Task: estimate the HSE06 ΔSCF on r²SCAN+rVV10 geometries result for a surface O atom (bonded to H and Si, and to Ga of the adsorbate; donating an H bond to O; 0.1 Å below the adsorbate-free surface's top heavy atom) beside the adsorbed product of the step Ga-O-H* + Hf(NMe2)4 → Ga-O-Hf(NMe2)3* + HNMe2 (earlier: GaMe3 binds at O-H and loses Me as CH4, then H2O replaces the grafted group's Me with OH, releasing CH4 (twice)) on α-cristobalite SiO2(101) with 4.9 Q³ silanols/nm² (coverage = 0.61/nm2) (remark: its lab check passed, but had no case like this; the product may have lower forms).
Answer: O 1s core-electron binding energy (CEBE) from the adsorbate-free substrate's vacuum level on a scale anchored to one measured line 539.61 eV and EB(O 1s) − EB(substrate O 1s) 1.66 eV